First-principles data

short-circuited metal-insulator-metal stack (metal: Mo(110), insulator: wurtzite Al0.67Sc0.33N(0001)), 8 cation planes thick, ordered alloy with zigzag chains of the rarer cation, at +1% biaxial strain, bcc Mo strained to fit the film, abrupt single-domain model
functional: r²SCAN+rVV10
remark: not checked against measurements
minimum principal strain of the electrode matched to the film (tensile positive): -3.4 %
maximum principal strain of the electrode matched to the film (tensile positive): 4.7 %

wurtzite-phase AlN(0001) film with top and bottom HfN(110) electrodes shorted together, single-domain film of 8 cation layers, sharp interfaces, rocksalt HfN electrodes strained to the film lattice
functional: r²SCAN+rVV10
remark: not checked against measurements
minimum principal strain of the electrode matched to the film (tensile positive): -2.8 %
maximum principal strain of the electrode matched to the film (tensile positive): -0.8 %